WC+SOC run on BaPdSnSi2 (space group I4mm), +3% shear strain between [001] and [110] finished: mean density of states in a window of roughly ±0.2 eV centred on EF = 0.361 states/eV per atom
r²SCAN-L run on MoPtAl2 (space group #123), -2% biaxial strain in the (001) plane finished: theoretical E_gap = 0.00 eV
vdW-DF run on LaIr2Zn2 (space group #139) finished: mean density of states in a window of roughly ±0.2 eV centred on EF = 0.419 states/eV per atom
r²SCAN+D3(BJ) run on cupric fluoride (space group #64) (remark: doubtful: two programs disagree under rVV10) finished: b-axis length = 5.567 Å